Simulation summary

[DFT-r2SCAN] Cl at the (10-11)[1-210] symmetric tilt grain boundary in hcp Ru, substituting on the most open Ru site, one solute atom per 0.66 nm² (remark: this method missed its lab check): dopant or impurity segregation energy, bulk Ru substitutional site as zero (negative if trapped) = -0.16 eV